Calculated properties

At the r2SCAN+rVV10 level, one CH4 molecule in GeS2 (amorphous) (in the limiting constriction of one cell, whose centre lies 2.38 Å from the nearest atom of the undistorted network, shortest contact 2.37 Å for H···S) (remark: not checked against measurements; a learned potential made the glass; the top is approximate, as no saddle converged) shows a permeation activation energy E_P (maximum along the most favorable pathway through the glass, measured from the free gas) of 0.85 eV, an E_a for diffusion (highest transition state on the easiest route through the glass vs. the most stable site) of 1.08 eV and a change in the permeation barrier due to zero-point motion of 0.09 eV. At the rev-vdW-DF2 on r2SCAN+rVV10 geometries level, one CH4 molecule in TiSi2O6 (amorphous) (at one cell's bottleneck, in a ring of 1 Ti, 7 Si and 8 O atoms, centred 1.74 Å from the nearest atom of the undisturbed glass, closest contact H to O 2.19 Å) (remark: not checked against measurements; a learned potential made the glass) shows a permeation activation energy E_P (maximum along the most favorable pathway through the glass, measured from the free gas) of 1.74 eV and an E_a for diffusion (highest transition state on the easiest route through the glass vs. the most stable site) of 2.07 eV. At the r2SCAN on r2SCAN+rVV10 geometries level, one N2 molecule in amorphous SiOₓ with x = 1.5 (modelled as Si44O66) (remark: not checked against measurements; the glass is a bond-switching model; in some cells the top is approximate, as no saddle converged) shows a median of E_TS − E_gas for permeation over 5 cells (TS: highest point of the easiest path through the glass, gas: free-gas reference state) of 1.20 eV. At the PBE0-D3(BJ) on r2SCAN+rVV10 geometries level, one Ne atom in amorphous ZrSiO4 (remark: not checked against measurements; a learned potential made the glass) shows a median of E_TS − E_gas for permeation over 5 cells (TS: highest point of the easiest path through the glass, gas: free-gas reference state) of 1.25 eV and an activation energy for diffusion, from the most stable site to the top of the easiest path through the glass (median of 5 cells) of 1.20 eV. According to r2SCAN+rVV10, one He atom in MgAl2O4 (amorphous) (remark: not checked against measurements; a learned potential made the glass) has a median of E_TS − E_gas for permeation over 5 cells (TS: highest point of the easiest path through the glass, gas: free-gas reference state) of 1.55 eV, a permeation activation energy E_P including zero-point energy (highest point of the easiest path across the glass, gas-phase reference, 5-cell median) of 1.64 eV, an activation energy for diffusion, from the most stable site to the top of the easiest path through the glass (median of 5 cells) of 1.29 eV and a ZPE-corrected diffusion barrier (highest point on the lowest-barrier path through the glass, relative to the most stable site, median of 5 cells) of 1.32 eV. At the PBE0-D3(BJ) on r2SCAN+rVV10 geometries level, one NO molecule in glassy SiO2 of low density (in the limiting constriction of one cell, whose centre lies 3.23 Å from the nearest atom of the undistorted network, shortest contact 3.22 Å for N···O) (remark: not checked against measurements; the glass is a bond-switching model; the search can miss sites where the gas takes an electron or reacts; the top is approximate, as no saddle converged) shows a permeation activation energy E_P (maximum along the most favorable pathway through the glass, measured from the free gas) of -0.19 eV and an E_a for diffusion (highest transition state on the easiest route through the glass vs. the most stable site) of 0.07 eV. According to PBE0-D3(BJ) on r2SCAN+rVV10 geometries, one Ar atom in MgSiO3 (amorphous) (at one cell's bottleneck, in a ring of 3 Mg, 3 Si and 6 O atoms, centred 1.05 Å from the nearest atom of the undisturbed glass, closest contact Ar to Mg 2.29 Å) (remark: not checked against measurements; a learned potential made the glass; bonds of the glass change; a lower path may be missing) has a permeation activation energy E_P (maximum along the most favorable pathway through the glass, measured from the free gas) of 3.68 eV and an E_a for diffusion (highest transition state on the easiest route through the glass vs. the most stable site) of 3.46 eV. At the PBE0-D3(BJ) on r2SCAN+rVV10 geometries level, one H2 molecule in LaAlO3 (amorphous) (at one cell's bottleneck, in a ring of 2 Al, 2 La and 4 O atoms, centred 1.13 Å from the nearest atom of the undisturbed glass, closest contact H to O 1.87 Å) (remark: not checked against measurements; a learned potential made the glass; bonds of the glass change; for the intact gas, which may also react with the glass) shows a permeation activation energy E_P (maximum along the most favorable pathway through the glass, measured from the free gas) of 1.22 eV. At the PBE0-D3(BJ) on r2SCAN+rVV10 geometries level, one Kr atom in Al3O3N (amorphous) (at one cell's bottleneck, in a ring of 5 Al, 2 N and 3 O atoms, centred 1.84 Å from the nearest atom of the undisturbed glass, closest contact Kr to N 2.47 Å) (remark: not checked against measurements; a learned potential made the glass; bonds of the glass change; a lower path may be missing) shows a permeation activation energy E_P (maximum along the most favorable pathway through the glass, measured from the free gas) of 6.53 eV and an E_a for diffusion (highest transition state on the easiest route through the glass vs. the most stable site) of 3.44 eV. At the r2SCAN on r2SCAN+rVV10 geometries level, one N2 molecule in La2Si2O7 (amorphous) (in the limiting constriction of one cell, whose centre lies 1.9 Å from the nearest atom of the undistorted network, shortest contact 2.39 Å for N···O) (remark: not checked against measurements; a learned potential made the glass; bonds of the glass change; what the saddle joins is unconfirmed; a lower path may be missing; the top is approximate, as no saddle converged) shows a permeation activation energy E_P (maximum along the most favorable pathway through the glass, measured from the free gas) of 2.52 eV and an E_a for diffusion (highest transition state on the easiest route through the glass vs. the most stable site) of 1.91 eV. At the PBE0-D3(BJ) on r2SCAN+rVV10 geometries level, one NH3 molecule in Si40O70 model of amorphous SiOₓ with x = 1.75 (at one cell's bottleneck, in a ring of 8 Si and 7 O atoms, centred 2.39 Å from the nearest atom of the undisturbed glass, closest contact H to O 1.98 Å) (remark: not checked against measurements; the glass is a bond-switching model) shows a permeation activation energy E_P (maximum along the most favorable pathway through the glass, measured from the free gas) of 0.26 eV and an E_a for diffusion (highest transition state on the easiest route through the glass vs. the most stable site) of 0.89 eV. According to r2SCAN on r2SCAN+rVV10 geometries, one Ne atom in SnO2 (amorphous) (at one cell's bottleneck, in a ring of 5 Sn and 5 O atoms, centred 1.67 Å from the nearest atom of the undisturbed glass, closest contact Ne to O 2.22 Å) (remark: not checked against measurements; a learned potential made the glass) has a permeation activation energy E_P (maximum along the most favorable pathway through the glass, measured from the free gas) of 1.93 eV and an E_a for diffusion (highest transition state on the easiest route through the glass vs. the most stable site) of 1.62 eV. According to PBE0-D3(BJ) on r2SCAN+rVV10 geometries, one CO2 molecule in As2Se3 (amorphous) (in the limiting constriction of one cell, whose centre lies 1.46 Å from the nearest atom of the undistorted network, shortest contact 2.87 Å for C···Se) (remark: not checked against measurements; a learned potential made the glass; a lower path may be missing; the top is approximate, as no saddle converged) has a permeation activation energy E_P (maximum along the most favorable pathway through the glass, measured from the free gas) of 0.83 eV and an E_a for diffusion (highest transition state on the easiest route through the glass vs. the most stable site) of 1.11 eV. At the PBE0-D3(BJ) on r2SCAN+rVV10 geometries level, one He atom in amorphous GeO2 (at one cell's bottleneck, in a ring of 7 Ge and 7 O atoms, centred 1.95 Å from the nearest atom of the undisturbed glass, closest contact He to O 2.32 Å) (remark: not checked against measurements; a learned potential made the glass) shows a permeation activation energy E_P (maximum along the most favorable pathway through the glass, measured from the free gas) of 0.42 eV and an E_a for diffusion (highest transition state on the easiest route through the glass vs. the most stable site) of 0.44 eV. At the r2SCAN+rVV10 level, one Ar atom in Sc2O3 (amorphous) (at one cell's bottleneck, in a ring of 4 Sc and 4 O atoms, centred 1.71 Å from the nearest atom of the undisturbed glass, closest contact Ar to O 2.35 Å) (remark: not checked against measurements; a learned potential made the glass; bonds of the glass change; a lower path may be missing) shows a permeation activation energy E_P (maximum along the most favorable pathway through the glass, measured from the free gas) of 4.84 eV, an E_a for diffusion (highest transition state on the easiest route through the glass vs. the most stable site) of 2.55 eV and a change in the permeation barrier due to zero-point motion of 0.04 eV. According to rev-vdW-DF2 on r2SCAN+rVV10 geometries, one triplet O2 molecule in GeSe2 (amorphous) (at one cell's bottleneck, in a ring of 10 Ge and 10 Se atoms, centred 2.5 Å from the nearest atom of the undisturbed glass, closest contact O to Se 2.89 Å) (remark: not checked against measurements; a learned potential made the glass; the search can miss sites where the gas takes an electron or reacts; the top is approximate, as no saddle converged) has a permeation activation energy E_P (maximum along the most favorable pathway through the glass, measured from the free gas) of 0.20 eV and an E_a for diffusion (highest transition state on the easiest route through the glass vs. the most stable site) of 0.43 eV.